r2SCAN+D3(BJ) run on C8H7Cl4N2O2 (P21/m, No. 11) finished: density of states within about 0.4 eV of the Fermi level = 0.058 states/eV per atom
r2SCAN run on La8P4Se2S (C2/m, No. 12), uniaxial strain ε = -2.4% along [010] finished: density of states within about 0.4 eV of the Fermi level = 0.542 states/eV per atom, energy relative to the unstrained cell = 8.324 meV/atom, uniaxial stress, positive in tension = -3.960 GPa
PBEsol run on Y8S3 (R-3m, No. 166) finished: density of states within about 0.4 eV of the Fermi level = 1.016 states/eV per atom
LDA run on C20H20F6O4PS12 (P-1, No. 2), at 0.5 GPa finished: density of states within about 0.4 eV of the Fermi level = 0.065 states/eV per atom